Simulation summary

## Ni2TaPO7 (Cm)
GGA-PBEsol results
remark: not the ground state
formation energy: -1.80 eV per atom

## ordered Zn2AsI0.5Br0.5 (I-4, #82)
DFT-LDA results
formation energy: -0.41 eV per atom

## Cu8PdPt (P4/m, #83)
r²SCAN results
remark: without LO-TO splitting
highest zone-center phonon: 237 cm⁻¹

## CrCu5 (Cmmm, #65)
PET-OMat-S (machine-learned potential) results
remark: not the ground state
bulk modulus: 128 GPa

## ordered Sn2.5Ge0.5Si2C (Cm, #8), -1% biaxial strain in the (001) plane
HSE results
volume: 21.3 Å³ per atom

## B5Bi2As2Sb (R3m, #160), +2% biaxial strain in the (0001) plane
GGA-PBEsol results
lowest optical phonon at the zone centre (negative if imaginary): 49.67 cm⁻¹

## B2PSb (P-4m2, #115), +1.12% shear strain between [110] and [001]
HSE results
calculated band gap: 1.22 eV

## ordered Sr0.5Ca0.5AuAs (Imm2, #44)
HSE results
calculated band gap: 0.00 eV